Computed values

When Ag replacing Ti (Ag_Ti) in tetragonal TiSrO3 [I4/mcm, no. 140] (charge -2, spin 1/2, about Ci symmetry, nucleus: Ti with 6 O at 1.80 to 2.02 Å, 3.89 Å from the atom with the most spin, mean of 2 alike) is calculated with HSE06 (remark: hardly checked against measurements for such a metal; some of the distortion may be the host's own), the A_iso(⁴⁷Ti) is -3.91 MHz and the axial component of the ⁴⁷Ti hyperfine tensor, (A∥ − a_iso)/2 is -0.86 MHz. When Ir replacing Ti (Ir_Ti) in rutile TiO2 (charge 0, spin 1/2, about C2h symmetry, nucleus: Ti with 6 O at 1.92 to 1.99 Å, 3.59 Å from the atom with the most spin, mean of 4 alike) is calculated with r2SCAN on HSE06 geometries (remark: hardly checked against measurements for such a metal; in a test radical the isotropic part was over 25% off the all-electron value), the A_iso(⁴⁷Ti) is 0.60 MHz and the axial component of the ⁴⁷Ti hyperfine tensor, (A∥ − a_iso)/2 is -0.14 MHz.